Computed values

| Compound | Space group | System | Method | Result |
|---|---|---|---|---|
| Ni₃Na₂O₅(102̄) surface | P1̄, No. 2 | - | r2SCAN+U+rVV10 | surface energy σ 1.2 J m-2 |
| Sr₁₆Zn₁₆BBi₃₂ | P4/mmm, No. 123 | without spin polarization | r2SCAN+rVV10 | formation energy -0.5 eV atom⁻¹ |